{"compound": "RuNbLa", "space_group": "#129", "method": "r2SCAN", "unscreened plasma energy of free electrons [eV]": 4.54, "least unscreened plasma energy over polarisations [eV]": 4.32, "lowest plasmon [eV]": 12.19, "sunlight absorbed by an opaque piece [%]": 43, "daylight through a 10 nm film [%]": 18, "width of hyperbolic range [eV]": 0.00}
{"compound": "Sr2Au3Sn4Bi", "space_group": "P-4m2", "method": "r2SCAN", "unscreened plasma energy of free electrons [eV]": 3.44, "least unscreened plasma energy over polarisations [eV]": 1.81, "lowest plasmon [eV]": 11.65, "plasmonic quality −ε1/ε2 at 633 nm": 0.08, "sunlight absorbed by an opaque piece [%]": 39, "daylight through a 10 nm film [%]": 22}
{"compound": "Al₂Cu₃La", "space_group": "#63", "method": "r2SCAN", "unscreened plasma energy of free electrons [eV]": 3.51, "least unscreened plasma energy over polarisations [eV]": 3.36, "lowest plasmon [eV]": 13.02, "sunlight absorbed by an opaque piece [%]": 41, "daylight through a 10 nm film [%]": 22, "width of hyperbolic range [eV]": 0.00}
{"compound": "ordered LaIn₀.₂Ga₀.₈", "space_group": "#123", "method": "r2SCAN", "unscreened plasma energy of free electrons [eV]": 3.26, "least unscreened plasma energy over polarisations [eV]": 2.86, "lowest plasmon [eV]": 12.35, "plasmonic quality −ε1/ε2 at 633 nm": 0.12, "sunlight absorbed by an opaque piece [%]": 37, "daylight through a 10 nm film [%]": 18}
{"compound": "Sn₂IrNi", "space_group": "#58", "method": "r2SCAN", "unscreened plasma energy of free electrons [eV]": 5.47, "least unscreened plasma energy over polarisations [eV]": 4.19, "lowest plasmon [eV]": 15.58, "plasmonic quality −ε1/ε2 at 633 nm": 0.48, "sunlight absorbed by an opaque piece [%]": 40, "daylight through a 10 nm film [%]": 36}
{"compound": "Ga₅Ni₄Co", "space_group": "#123", "method": "r2SCAN", "unscreened plasma energy of free electrons [eV]": 6.37, "least unscreened plasma energy over polarisations [eV]": 5.55, "lowest plasmon [eV]": 17.89, "sunlight absorbed by an opaque piece [%]": 41, "daylight through a 10 nm film [%]": 37, "width of hyperbolic range [eV]": 0.00}
{"compound": "ω-Nb", "space_group": "#191", "method": "r2SCAN", "unscreened plasma energy of free electrons [eV]": 6.57, "least unscreened plasma energy over polarisations [eV]": 5.65, "lowest plasmon [eV]": 20.53, "plasmonic quality −ε1/ε2 at 633 nm": 0.31, "sunlight absorbed by an opaque piece [%]": 30, "daylight through a 10 nm film [%]": 15, "experiment": "Nb (Im-3m): plasma energy 7.21 eV (from infrared Drude fit, optical)"}
{"compound": "La2Zn3In2", "space_group": "C2/m", "method": "r2SCAN", "unscreened plasma energy of free electrons [eV]": 3.67, "least unscreened plasma energy over polarisations [eV]": 3.36, "lowest plasmon [eV]": 12.01, "plasmonic quality −ε1/ε2 at 633 nm": 0.05, "sunlight absorbed by an opaque piece [%]": 42, "daylight through a 10 nm film [%]": 22}
{"compound": "Ca2Zn6Al", "space_group": "P-3m1", "method": "r2SCAN", "unscreened plasma energy of free electrons [eV]": 5.39, "least unscreened plasma energy over polarisations [eV]": 5.28, "lowest plasmon [eV]": 12.32, "plasmonic quality −ε1/ε2 at 633 nm": 1.3, "sunlight absorbed by an opaque piece [%]": 24, "daylight through a 10 nm film [%]": 27}
{"compound": "Ga₂CuCa₂", "space_group": "#12", "method": "r2SCAN", "unscreened plasma energy of free electrons [eV]": 3.17, "least unscreened plasma energy over polarisations [eV]": 2.25, "lowest plasmon [eV]": 12.44, "plasmonic quality −ε1/ε2 at 633 nm": 0.44, "sunlight absorbed by an opaque piece [%]": 39, "daylight through a 10 nm film [%]": 31}
{"compound": "InSn2Bi", "space_group": "I-42d", "method": "r2SCAN+rVV10", "unscreened plasma energy of free electrons [eV]": 1.60, "lowest plasmon [eV]": 12.15, "sunlight absorbed by an opaque piece [%]": 53, "daylight through a 10 nm film [%]": 26, "width of hyperbolic range [eV]": 0.00, "mean interband ε2 from 800 to 2500 nm": 21}
{"compound": "PtSc₄Ge₃", "space_group": "#25", "method": "r2SCAN", "unscreened plasma energy of free electrons [eV]": 2.99, "least unscreened plasma energy over polarisations [eV]": 1.85, "lowest plasmon [eV]": 15.43, "plasmonic quality −ε1/ε2 at 633 nm": 0.02, "sunlight absorbed by an opaque piece [%]": 47, "daylight through a 10 nm film [%]": 31}
{"compound": "AlGaIrCo", "space_group": "#99", "method": "r2SCAN", "unscreened plasma energy of free electrons [eV]": 4.81, "least unscreened plasma energy over polarisations [eV]": 4.17, "lowest plasmon [eV]": 21.07, "sunlight absorbed by an opaque piece [%]": 48, "daylight through a 10 nm film [%]": 31, "width of hyperbolic range [eV]": 0.00}
{"compound": "CuNi₂Si₄", "space_group": "#166", "method": "r2SCAN", "unscreened plasma energy of free electrons [eV]": 6.22, "least unscreened plasma energy over polarisations [eV]": 3.66, "lowest plasmon [eV]": 19.55, "sunlight absorbed by an opaque piece [%]": 42, "daylight through a 10 nm film [%]": 24, "width of hyperbolic range [eV]": 0.00}
{"compound": "ordered TiTa₀.₅Nb₀.₅", "space_group": "#216", "method": "r2SCAN", "unscreened plasma energy of free electrons [eV]": 5.76, "lowest plasmon [eV]": 9.84, "plasmonic quality −ε1/ε2 at 633 nm": 0.11, "sunlight absorbed by an opaque piece [%]": 37, "daylight through a 10 nm film [%]": 30, "mean interband ε2 from 800 to 2500 nm": 39}
{"compound": "Al₄IrSc₅", "space_group": "#123", "method": "r2SCAN", "unscreened plasma energy of free electrons [eV]": 3.39, "least unscreened plasma energy over polarisations [eV]": 2.36, "lowest plasmon [eV]": 14.49, "sunlight absorbed by an opaque piece [%]": 45, "daylight through a 10 nm film [%]": 18, "width of hyperbolic range [eV]": 0.00}